When Hf4ZrTiN2 (space group Cmmm, no. 65) (superlattice with 2/2 periodicity) is calculated with HISS, the calculated electronic band gap is 0.00 eV.

We ran r2SCAN+D3(BJ) on a two-dimensional crystal of indium suboxide (two monolayers stacked with a 180° twist, indium above indium) and found that its calculated electronic band gap is 0.00 eV.